Simulation summary

## bare RuAl(110), surface Ru atom (bonded to 6 Al and 4 Ru, and to C and Si of the adsorbate; 0.2 Å above the adsorbate-free surface's top heavy atom) beside reacted SiMe3Cl (split into C2H6Si (on Ru), CH3 (on Ru) and Cl (on Al and Ru)), coverage 1.00 per nm²
PBEsol ΔSCF on r2SCAN+rVV10 geometries results
remark: its lab check passed, but had no case like this; its calibration, in a metal, may not carry over; other products may be lower
Ru 3d5/2 binding energy (referenced to the Fermi level, calibrated to one measured line): 279.09 eV

## clean Ru(0001), surface Ru atom (bonded to 9 Ru, and to Br of the adsorbate; level with the adsorbate-free surface's top heavy atom; one of 6 alike) beside reacted Br2 (split into 2 × Br (on Ru)), surface coverage 0.99 nm⁻²
PBEsol ΔSCF on r2SCAN+rVV10 geometries results
remark: other products may be lower
Ru 3d5/2 binding energy (referenced to the Fermi level, calibrated to one measured line): 279.71 eV
E_B(Ru 3d5/2) − E_B(substrate Ru 3d5/2): -0.28 eV